tetragonal antiperovskite Li₂(OH)Cl; the Bethe-Salpeter equation for an X-ray absorption spectrum (on r2SCAN's bands); σ_abs at the first Li K-edge XAS peak (BSE): 15.55 Mb